DFT results

## cubic SrTl [Pm-3m, cubic], r²SCAN geometry
r2SCAN + SOC + Boltzmann transport with a constant mean free path results
remark: not checked against measurements
transverse Lorentz-force magnetoresistance Δρ/ρ (mean over three axes, B × MFP = 100 T nm): 0.64 %
transverse Lorentz-force magnetoresistance Δρ/ρ (mean over three axes, B × MFP = 1000 T nm): 24 %
orbital Δρ_∥/ρ_0 averaged over three axes at Bℓ = 100 T·nm: 0.16 %
orbital Δρ_∥/ρ_0 averaged over three axes at Bℓ = 1000 T·nm: 2.7 %

## YRhGa [Pnma], r2SCAN structure, axes b < a < c
LAK + Boltzmann transport with a constant mean free path results
remark: not checked against measurements
transverse Lorentz-force magnetoresistance Δρ/ρ (mean over three axes, B × MFP = 100 T nm): 3.2 %
transverse Lorentz-force magnetoresistance Δρ/ρ (mean over three axes, B × MFP = 1000 T nm): 59 %
orbital Δρ_∥/ρ_0 averaged over three axes at Bℓ = 100 T·nm: 1.7 %
orbital Δρ_∥/ρ_0 averaged over three axes at Bℓ = 1000 T·nm: 28 %

## trigonal In3Ni2 [P-3m1, trigonal], r²SCAN geometry
HSE06 + Boltzmann transport with a constant mean free path results
remark: not checked against measurements
transverse Lorentz-force magnetoresistance Δρ/ρ (mean over three axes, B × MFP = 100 T nm): 0.98 %
transverse Lorentz-force magnetoresistance Δρ/ρ (mean over three axes, B × MFP = 1000 T nm): 30 %
orbital Δρ_∥/ρ_0 averaged over three axes at Bℓ = 100 T·nm: 0.45 %
orbital Δρ_∥/ρ_0 averaged over three axes at Bℓ = 1000 T·nm: 9.1 %

## orthorhombic C2Cl5La4 [Immm, orthorhombic], r²SCAN geometry, a < b < c setting
LAK + Boltzmann transport with a constant mean free path results
remark: not checked against measurements; without dispersion, so weakly bound layers or chains may lie too far apart
transverse Lorentz-force magnetoresistance Δρ/ρ (mean over three axes, B × MFP = 100 T nm): 0.83 %
transverse Lorentz-force magnetoresistance Δρ/ρ (mean over three axes, B × MFP = 1000 T nm): 52 %
orbital Δρ_∥/ρ_0 averaged over three axes at Bℓ = 100 T·nm: 0.35 %
orbital Δρ_∥/ρ_0 averaged over three axes at Bℓ = 1000 T·nm: 8.0 %

## tetragonal Ag3Ca5 [I4/mcm, tetragonal], r²SCAN geometry
r2SCAN + SOC + Boltzmann transport with a constant mean free path results
remark: not checked against measurements
transverse Lorentz-force magnetoresistance Δρ/ρ (mean over three axes, B × MFP = 100 T nm): 7.4 %
transverse Lorentz-force magnetoresistance Δρ/ρ (mean over three axes, B × MFP = 1000 T nm): 130 %
orbital Δρ_∥/ρ_0 averaged over three axes at Bℓ = 100 T·nm: 4.5 %
orbital Δρ_∥/ρ_0 averaged over three axes at Bℓ = 1000 T·nm: 52 %

## hexagonal Pt3Zr5 [P6_3/mcm, hexagonal], r²SCAN geometry
r2SCAN + SOC + Boltzmann transport with a constant mean free path results
remark: not checked against measurements
transverse Lorentz-force magnetoresistance Δρ/ρ (mean over three axes, B × MFP = 100 T nm): 2.8 %
transverse Lorentz-force magnetoresistance Δρ/ρ (mean over three axes, B × MFP = 1000 T nm): 72 %
orbital Δρ_∥/ρ_0 averaged over three axes at Bℓ = 100 T·nm: 1.2 %
orbital Δρ_∥/ρ_0 averaged over three axes at Bℓ = 1000 T·nm: 17 %

## CsCl-type LiPb, r²SCAN geometry
r2SCAN + Boltzmann transport with a constant mean free path results
remark: not checked against measurements; the lattice has imaginary phonons at 295 K in one or more functionals
transverse Lorentz-force magnetoresistance Δρ/ρ (mean over three axes, B × MFP = 100 T nm): 1.9 %
transverse Lorentz-force magnetoresistance Δρ/ρ (mean over three axes, B × MFP = 1000 T nm): 35 %
orbital Δρ_∥/ρ_0 averaged over three axes at Bℓ = 100 T·nm: 0.59 %
orbital Δρ_∥/ρ_0 averaged over three axes at Bℓ = 1000 T·nm: 9.6 %

## Co2Si-type GeNi2, r2SCAN-optimized geometry with lattice parameters b < a < c
HSE06 + Boltzmann transport with a constant mean free path results
remark: not checked against measurements
transverse Lorentz-force magnetoresistance Δρ/ρ (mean over three axes, B × MFP = 100 T nm): 1.2 %
transverse Lorentz-force magnetoresistance Δρ/ρ (mean over three axes, B × MFP = 1000 T nm): 25 %
orbital Δρ_∥/ρ_0 averaged over three axes at Bℓ = 100 T·nm: 0.73 %
orbital Δρ_∥/ρ_0 averaged over three axes at Bℓ = 1000 T·nm: 15 %